Calculated properties

CuPdPt2Sc4 (R-3m)
functional: PBEsol
density of states within about 0.4 eV of the Fermi energy: 0.663 states/eV per atom

Ru3ZrHf2Ge2Si (Amm2)
functional: MVS
density of states within about 0.4 eV of the Fermi energy: 0.412 states/eV per atom